## PbGeP2O8 (space group C2/c), neutral germanium vacancy (V_Ge), 48-atom cell, from the pure elements
r2SCAN meta-GGA results
energy of formation: 12.17 eV

## TaSn3S8 (space group P-3m1), neutral Sn vacancy (site 2 of 2), 36-atom cell, from the pure elements
PET-OMAD-S (machine-learned potential) results
remark: doubtful: it includes the strain energy of another functional's geometry
energy of formation: 6.34 eV

## IrAgCu6 (space group P4/mmm), neutral antisite copper on the silver sublattice (Cu_Ag), 32-atom cell, from the pure elements
SevenNet-0 (machine-learned potential) results
energy of formation: -0.14 eV

## Zr2TiNbN4 (space group P-6m2), neutral nitrogen vacancy (V_N) (7-fold site), 72-atom cell, from the pure elements
r2SCAN+D3(BJ) results
energy of formation: 3.15 eV

## Be2Cd2Zn3S7 (space group Cm), neutral Zn-on-Be antisite (site 1 of 2), 42-atom cell, from the pure elements
DFT (PBEsol) results
energy of formation: 0.37 eV

## LiLaGe2 (space group Pnma), neutral lanthanum vacancy (V_La), 32-atom cell, from the pure elements
AM05 results
remark: doubtful: it includes the strain energy of another functional's geometry
energy of formation: 3.70 eV

## TiNbAl2 (space group P4/mmm), neutral aluminum vacancy (V_Al), 32-atom cell, from the pure elements
HSE06 hybrid DFT results
remark: doubtful: it includes the strain energy of another functional's geometry
energy of formation: 3.14 eV

## SnGe11 (space group C222), neutral Ge vacancy (site 2 of 5), 24-atom cell, Sn-rich
DFT (PBEsol) results
energy of formation: 2.28 eV